Zn_In-H complex near the amorphous Al2O3/bixbyite In2O3(001) interface, 3.9 Å deep in bixbyite-phase In2O3, relative to interface 1
functional: TASK
remark: one site in one model; one charge is only metastable; the same calculation in HSE06 missed its lab check
EV-referenced ε(+2/+1) of bixbyite In2O3: -0.31 eV
EV-referenced ε(+2/0) of bixbyite In2O3: -0.42 eV
EV-referenced ε(+1/0) of bixbyite In2O3: -0.53 eV